{"formula": "OH on Me-amd-precovered Rh(111) (2.5 Me-amd/nm²)", "case": "1.57 nm² cell, Me-amd: N,N'-dimethylacetamidinate", "xc": "rev-vdW-DF2", "shortest bond from adsorbate O to surface Rh [Å]": 2.15, "O-H bond length within the adsorbate [Å]": 0.98}